When FeSi-type RuSi (P213) (+1.2% biaxial strain in the (001) plane) is calculated with DFT (LDA), the strain energy is 3.465 meV per atom and the mean in-plane stress σ∥ (positive = tensile) is 3.640 GPa. When Zr2Fe2NiSi4 (Cmce) is calculated with DFT-PBE, the max. atomic spin moment ms is 0.740 Bohr magnetons. We ran AM05 on strontium scandium titanium oxide (SrSc2TiO6) (R32, #155) and found that its calculated smallest direct gap is 2.361 eV. We ran DFT-PBE on magnesium silicide (MgSi3) (P-6m2, #187) (remark: doubtful) and found that its average electron speed at the Fermi level is 10.87 10⁵ m/s.